r²SCAN gives SnGe (C2/m) (-2.4% biaxial strain in the (010) plane) a unit-cell edge length a of 6.066 Å, a unit cell dimension b of 5.656 Å, a lattice constant c of 6.028 Å, a crystal density of 7.138 g/cm3, an average distance from each atom to its closest neighbor of 2.701 Å and a minimum distance from Ge to its nearest neighbors of 2.555 Å.
r²SCAN gives Cs2UO2Br4 (C2/m) an εs of 6.3.
r²SCAN predicts that NiIrGe2 (P21/m) has a crystal density of 11.60 g/cm3, an average distance from each atom to its closest neighbor of 2.424 Å, a unit-cell edge length a of 4.925 Å, a unit cell dimension b of 3.437 Å, a lattice constant c of 6.703 Å and an angle between the a and c axes of the conventional cell of 91.68 °.
PBEsol predicts that TaNbRu₂Cu₄ (Pmm2) has an E_form of 0.01 eV/atom.